Simulation summary

transition-state theory on ωB97M-V//r2SCAN+rVV10 run on a-SiO2 (4.1 OH/nm²), (1,3-cyclohexadiene)(p-cymene)ruthenium adsorbed, 1.45 nm² cell (remark: not checked against measurements; one patch of a glass that a learned potential made; the slab has a lower form) finished: activation energy for molecular desorption from the Arrhenius equation at 250 °C = 1.27 eV, log10 of the rate constant for non-dissociative desorption in s⁻¹ at 150 °C = 3.8, log10 of the rate constant for non-dissociative desorption in s⁻¹ at 250 °C = 6.8, log10 of the rate constant for non-dissociative desorption in s⁻¹ at 350 °C = 8.7, log10 of the rate constant for non-dissociative desorption in s⁻¹ at 450 °C = 10.1
transition-state theory on r2SCAN+rVV10 run on bare W(110) surface, trichloro(cyclopentadienyl)hafnium adsorbed, 1.13 nm² cell (remark: the adsorbed molecule has a nearly broken bond) finished: activation energy for molecular desorption from the Arrhenius equation at 250 °C = 3.20 eV, log10 of the frequency factor for molecular desorption in s⁻¹ at 250 °C = 18.3, log10 of the rate constant for non-dissociative desorption in s⁻¹ at 150 °C = -19.9, log10 of the rate constant for non-dissociative desorption in s⁻¹ at 250 °C = -12.6, log10 of the rate constant for non-dissociative desorption in s⁻¹ at 350 °C = -7.7, log10 of the rate constant for non-dissociative desorption in s⁻¹ at 450 °C = -4.1
transition-state theory on rev-vdW-DF2//r2SCAN+rVV10 run on bare Ru(0001) surface, bis(cyclopentadienyl)dimethylhafnium adsorbed, 1.01 nm² cell (remark: this method missed its lab check on desorption) finished: activation energy for molecular desorption from the Arrhenius equation at 250 °C = 1.60 eV, log10 of the rate constant for non-dissociative desorption in s⁻¹ at 150 °C = -1.2, log10 of the rate constant for non-dissociative desorption in s⁻¹ at 250 °C = 2.5, log10 of the rate constant for non-dissociative desorption in s⁻¹ at 350 °C = 4.9, log10 of the rate constant for non-dissociative desorption in s⁻¹ at 450 °C = 6.7
transition-state theory on HSE06-D3(BJ)//r2SCAN+rVV10 run on amorphous Al2O3 with 7.2 OH per nm², HfCl4 adsorbed on a full inhibitor layer of aniline (bound by aniline + OH* → C6H6N* + H2O; 4.5 per nm²), less one molecule per cell,, 1.11 nm² cell (remark: not checked against measurements; one patch of a glass that a learned potential made; the slab has a lower form; with estimated vibrations) finished: activation energy for molecular desorption from the Arrhenius equation at 250 °C = 1.64 eV, log10 of the rate constant for non-dissociative desorption in s⁻¹ at 150 °C = -2.5, log10 of the rate constant for non-dissociative desorption in s⁻¹ at 250 °C = 1.3, log10 of the rate constant for non-dissociative desorption in s⁻¹ at 350 °C = 3.8
transition-state theory on ωB97M-V//r2SCAN+rVV10 run on amorphous Si3N4 with 4.3 NH2 and 4.3 NH per nm², bis(ethylcyclopentadienyl)ruthenium adsorbed on a full inhibitor layer of acetic acid (bound by AcOH + NH2* → C2H3O2* + NH3; 4.3 per nm²), 1.16 nm² cell (remark: not checked against measurements; one patch of a glass that a learned potential made; the slab has a lower form; with estimated vibrations) finished: activation energy for molecular desorption from the Arrhenius equation at 250 °C = 0.88 eV, log10 of the rate constant for non-dissociative desorption in s⁻¹ at 150 °C = 7.7, log10 of the rate constant for non-dissociative desorption in s⁻¹ at 250 °C = 9.8, log10 of the rate constant for non-dissociative desorption in s⁻¹ at 350 °C = 11.1